Calculated properties

- Hf2PdCu3Al2 in P-4m2: DFT (r2SCAN) total DOS at the Fermi energy calculated with SOC 0.23 per eV per atom
- Ca2Au3Zn2 in No. 12: DFT (r2SCAN) partial DOS of Ca 3d states at EF per eV and Ca atom 0.53, partial DOS of Au 5d states at EF per eV and Au atom 0.056, partial DOS of Zn 3d states at EF per eV and Zn atom 0.007
- Rh2ZnAl8 in C2/m: DFT (r2SCAN) Rh-site Vzz 2.16 ×10²¹ V/m², EFG asymmetry parameter η at the Rh site 0.45, Zn-site Vzz 3.37 ×10²¹ V/m², EFG asymmetry parameter η at the Zn site 0.33, size of the Zn NMR quadrupolar coupling CQ 9.95 MHz, highest zero-field quadrupole resonance frequency of the Zn nuclei 2.92 MHz
- Zr4ZnO2 in No. 63: DFT (r2SCAN) volume per atom 15.4 Å³ per atom
- Sr2Co5B4 in Fmmm: DFT (r2SCAN) cobalt 3d occupation number per atom 7.9, normalized first moment of the occupied Co 3d projected density of states about EF -1.80 eV, boron 2p occupation number per atom 2.7, normalized first moment of the occupied B 2p projected density of states about EF -3.30 eV
- MoAlB MAB phase: DFT (r2SCAN) product of resistivity and electron mean free path along the least favourable axis 65.5 ×10⁻¹⁶ Ω m²
- PdCuAg2 in F-43m: DFT (r2SCAN) lightness in the CIE L*a*b* color space 80, a* (CIELAB colour) 1, b* 1, C* (CIELAB color) 1
- TaAlB4 in Immm: DFT (r2SCAN) product of resistivity and electron mean free path along the least favourable axis 17.2 ×10⁻¹⁶ Ω m²
- Y2B6O10(OH)4·H2O in No. 15: r2SCAN+rVV10 yttrium 4d occupation number per atom 1.1, Y 4d-band center vs. VBM (occupied states) -2.57 eV, hydrogen 1s occupation number per atom 0.4, H 1s-band center vs. VBM (occupied states) -6.24 eV, boron 2p occupation number per atom 1.1, B 2p-band center vs. VBM (occupied states) -5.05 eV
- La3ScIr8 in No. 160: DFT (r2SCAN) ⟨V_Bader⟩(La) 18.5 Å3, ⟨V_Bader⟩(Sc) 11.2 Å3, ⟨V_Bader⟩(Ir) 19.4 Å3
- K3TlAc2O6 in C2/m: DFT (r2SCAN) heat of formation -2.20 eV atom⁻¹
- Y3HfAs4 in No. 65: DFT (r2SCAN) mean imaginary part of the interband dielectric function from 800 to 2500 nm 3.4